Simulation summary

- gallium monoarsenide, Be on the Ga site neighboring N on the As site, in the q = -1 charge state: r²SCAN (remark: such values missed their lab check, which had only other elements; one k-point can split like atoms by about 0.3 eV) initial-state contribution to the Ga 2p XPS binding-energy shift from the pristine crystal, averaged over 3 atoms 2.5 Å from the defect centre 0.25 eV, initial-state contribution to the Ga 2p XPS binding-energy shift from the pristine crystal, averaged over 5 atoms 4.2 Å from the defect centre -0.35 eV
- wurtzite GaN [P63mc], Al on Ga's site next to Cd on Ga's site, charge -1: r²SCAN (remark: such values missed their lab check, which had only other elements) defect-induced change in the 2p binding energy of one gallium atom 2.7 Å from the center of the defect (initial-state model, relative to the perfect crystal) -0.48 eV, defect-induced change in the 2p binding energy of one gallium atom 3.5 Å from the center of the defect (initial-state model, relative to the perfect crystal) -0.27 eV, initial-state contribution to the Ga 2p XPS binding-energy shift from the pristine crystal, averaged over 4 atoms 4.2 Å from the defect centre -0.24 eV, defect-induced change in the 2p binding energy of one gallium atom 4.3 Å from the center of the defect (initial-state model, relative to the perfect crystal) -0.48 eV, defect-induced change in the 2p binding energy of one gallium atom 4.8 Å from the center of the defect (initial-state model, relative to the perfect crystal) -0.26 eV